DFT results

PBEsol at r²SCAN's lattice predicts that boron on a lattice site in c-Si (charge -1, Td symmetry, local vibrational mode: the only one, 3-fold degenerate) has a harmonic wavenumber (64-site cell, one k-point) of 622 cm-1.
r2SCAN predicts that a complex of sulfur at the oxygen position and silicon at the hafnium position in baddeleyite-type HfO2 (charge 0, at a 4-fold site of O, C1 symmetry, local vibrational mode: the only one, mainly a stretch of O-Si) (remark: its lab check passed, but had no case like this; may lie within the host's longitudinal optical band) has a harmonic wavenumber of 851 cm-1 and a harmonic wavenumber (³⁰Si in place of ²⁸Si at the defect's Si) of 845 cm-1.
r²SCAN+rVV10 predicts that the band of the skeletal bend at CH bonded to two C and Hf (mixed with the skeletal bend at Hf bonded to five C and three N; bend of CH bonded to two C and Hf; the higher in wavenumber of 2 such; 2 modes per cell) at the reacting site after the step N-H* + HfCp(NMe2)3 → N-Hf(C5H5)(NMe2)2* + HNMe2 on β-Si3N4(0001) with 6.0 NH2/nm² and 6.0 NH/nm² (1.5 nm² surface cell) (remark: such values missed their lab check in r2SCAN+rVV10; the product may have lower forms) has a harmonic wavenumber (intensity-weighted mean) of 861 cm-1.
ωB97X-D3(BJ) predicts that gaseous B(O)H⁺ (doublet, cation of: hydridooxoboron) has a harmonic wavenumber (mode 1 of 4 in ascending order) of 651 cm-1, a harmonic wavenumber (mode 2 of 4 in ascending order) of 740 cm-1, a harmonic wavenumber (mode 3 of 4 in ascending order) of 1484 cm-1 and a harmonic wavenumber (mode 4 of 4 in ascending order) of 2849 cm-1.
RPBE at r²SCAN's lattice predicts that a complex of boron at the silicon position and fluorine at the oxygen position in zircon-type HfSiO4 (charge 0, Cs symmetry, local vibrational mode: the 3rd highest of 3, in a phonon gap) (remark: its lab check passed, but had no case like this) has a harmonic wavenumber of 700 cm-1.
PBEsol predicts that the band of the umbrella of CH3 bonded to Si (3 modes per cell) at the reacting site after the step O-H* + SiMe3Cl → O-SiMe3* + HCl on a-SiO2 with 4.1 surface OH sites per nm² (1.5 nm² surface cell) (remark: such values missed their lab check in r2SCAN+rVV10; one small patch, and a learned potential made the glass; the product may have lower forms) has a harmonic wavenumber (intensity-weighted mean) of 1211 cm-1.
rev-vdW-DF2 gives the band of the C-H stretch of CH bonded to two C and Ru (the higher in wavenumber of 2 such; 3 modes per cell) at the reacting site after the step aniline → NHPh* + H* (aniline dissociates at a bond to H) on clean Ru(0001) (1.0 nm² surface cell) (remark: such values missed their lab check in r2SCAN+rVV10; the product may have lower forms) a harmonic wavenumber (intensity-weighted mean) of 3051 cm-1.
r²SCAN+rVV10 predicts that a gain peak (mostly the bend of OH bonded to two Al and Mo) in the infrared difference spectrum (after less before, reacting groups only, field normal to the surface, 20 cm-1 line width) of the step O-H* + MoOCl4 → O-MoOCl3* + HCl on hydroxylated α-Al2O3(0001) slab bearing 15.3 bridging OH per square nanometer of surface (1.4 nm² surface cell) (remark: such values missed their lab check in r2SCAN+rVV10; the product may have lower forms) has a harmonic wavenumber of 1147 cm-1.
PBEsol predicts that O on Se's site next to a vacancy of W in 2H-WSe2 in P63/mmc (2H polytype, at the measured lattice, charge 0, Cs symmetry, local vibrational mode: the highest of 4) (remark: the ground state's spin is unsure) has a harmonic wavenumber of 590 cm-1.
r²SCAN+rVV10 gives the band of the symmetric Si-H stretch of SiH2 bonded to Si (one mode per cell) at the reacting site after the step Si2H6(g) → Si2H5* + H* (at the two atoms of one dimer (bare Si and bare Si)) on clean Si0.75Ge0.25(001)-2×1 (2.4 nm² surface cell) (remark: the product may have lower forms) a harmonic wavenumber of 2186 cm-1, an anharmonic wavenumber (Morse estimate) of 2103 cm-1 and a harmonic wavenumber with D in place of H of 1565 cm-1.
RPBE at r²SCAN's lattice predicts that Be on Ga's site next to O on N's site in wurtzite GaN in P63mc (charge 0, C3v symmetry, local vibrational mode: the highest of 4, 2-fold degenerate) (remark: may lie within the host's longitudinal optical band) has a harmonic wavenumber of 743 cm-1.
r2SCAN gives interstitial C in zinc-blende SiGe in F-43m (an ordered alloy, charge +1, C2v symmetry, local vibrational mode: the 4th highest of 4, in a phonon gap) (remark: its lab check passed, but had no case like this) a harmonic wavenumber of 278 cm-1 and a harmonic wavenumber (¹³C in place of ¹²C at the defect's C) of 269 cm-1.
HSE06 at r²SCAN's lattice gives a nitrogen antisite on the oxygen site in sinoite (Si2N2O) (charge -1, Cs symmetry, local vibrational mode: the highest of 2, an asymmetric Si-N-Si stretch) (remark: its lab check passed, but had no case like this) a harmonic wavenumber of 1335 cm-1.
ωB97X-D3(BJ) gives gaseous WOBr2⁺ (doublet, cation of: dibromooxotungsten) a harmonic wavenumber (mode 1 of 6 in ascending order) of 56 cm-1, a harmonic wavenumber (mode 2 of 6 in ascending order) of 106 cm-1, a harmonic wavenumber (mode 3 of 6 in ascending order) of 225 cm-1, a harmonic wavenumber (mode 4 of 6 in ascending order) of 312 cm-1, a harmonic wavenumber (mode 5 of 6 in ascending order) of 371 cm-1 and a harmonic wavenumber (mode 6 of 6 in ascending order) of 1135 cm-1.
rev-vdW-DF2 predicts that the band of the bend of CH bonded to two C (mixed with the C-C stretch of CH bonded to two C; bend of CH bonded to two C and Cu; the 4th highest in wavenumber of 8 such; one mode per cell) at the reacting site after the step aniline → NHPh* + H* (aniline dissociates at a bond to H) on clean Cu(111) (0.9 nm² surface cell) (remark: such values missed their lab check in r2SCAN+rVV10; the product may have lower forms) has a harmonic wavenumber of 1054 cm-1.
ωB97X-D3(BJ) predicts that gaseous AlH2Cl (name: chlorodihydridoaluminium) has a harmonic wavenumber (mode 1 of 6 in ascending order) of 518 cm-1, a harmonic wavenumber (mode 2 of 6 in ascending order) of 535 cm-1, a harmonic wavenumber (mode 3 of 6 in ascending order) of 614 cm-1, a harmonic wavenumber (mode 4 of 6 in ascending order) of 793 cm-1, a harmonic wavenumber (mode 5 of 6 in ascending order) of 1989 cm-1 and a harmonic wavenumber (mode 6 of 6 in ascending order) of 1999 cm-1.
PBEsol at r²SCAN's lattice gives a complex of gallium at the silicon position and interstitial hydrogen in 4H-SiC in P6_3mc, No. 186 (4H polytype, charge 0, C1 symmetry, local vibrational mode: the 3rd highest of 3, a bend or wag of H across its bond to C, in a phonon gap) (remark: its lab check passed, but had no case like this) a harmonic wavenumber of 659 cm-1.
HSE06 at r²SCAN's lattice predicts that N on O's site in InGaZnO4 in P2/m (Ga and Zn ordered in rows, charge -1, Cs symmetry, local vibrational mode: the 2nd highest of 2) (remark: its lab check passed, but had no case like this; may lie within the host's longitudinal optical band) has a harmonic wavenumber of 714 cm-1.
rev-vdW-DF2 predicts that the band of the N-H stretch of hydrogen-bonded NH3 bonded to Al (the higher in wavenumber of 2 such; 3 modes per cell) on (3 NH2 + NH3)/AlN(0001) with one adsorbate atop every surface Al (1.0 nm² surface cell) (remark: the slab has an unscreened polarization field) has a harmonic wavenumber (intensity-weighted mean) of 3106 cm-1.
HSE06 at r²SCAN's lattice gives a complex of gallium at the indium position and a native oxygen interstitial in bixbyite In2O3 in Ia-3, No. 206 (charge +2, C1 symmetry, local vibrational mode: the 2nd highest of 2, an asymmetric O-O-O stretch) (remark: its lab check passed, but had no case like this) a harmonic wavenumber of 880 cm-1.
r²SCAN+rVV10 gives the band of the antisymmetric deformation of GeH3 bonded to Si (4 modes per cell) at the reacting site after the step Ge2H6(g) → GeH3* + GeH3* (at the two atoms of one dimer (bare Si and bare Si)) on otherwise hydrogen-passivated Si0.25Ge0.75(001)-2×1 surface (2.5 nm² surface cell) (remark: the product may have lower forms) a harmonic wavenumber (intensity-weighted mean) of 878 cm-1 and a harmonic wavenumber with D in place of H of 624 cm-1.